DFT results

At the DFT-PBEsol level, the (010) surface of ZrTiC2 in Pmmn (4.6 Å film) (remark: doubtful: it includes the strain energy of another functional's geometry) shows a γ$_{surf}$ of 1.85 J m⁻².
According to PET-OMat-S (machine-learned potential), trigonal In$_3$Al$_3$SbP$_2$As$_3$ in P31m has a formation energy of -0.31 eV/atom.
At the DFT-PBEsol level, N-site C (site 4 of 8) in monoclinic GeHf$_5$N$_8$ in Pm (6.25% C doping) shows a lattice parameter a of 8.034 Å, a unit-cell parameter b of 3.490 Å, a lattice parameter c of 8.451 Å, an avg. dopant–NN distance (3 neighbors) of 2.108 Å and a relative change in mean atomic volume of 1.111 %.
According to DFT-PBEsol, Ge substituting for Sb in La2Sb in I4/mmm (under +1.6% of biaxial strain in the (001) plane, 10% Ge) has a lattice parameter a of 4.646 Å, a lattice parameter c of 17.73 Å, an avg. dopant–NN distance (9 neighbors) of 3.269 Å and a relative change in mean atomic volume of -0.575 %.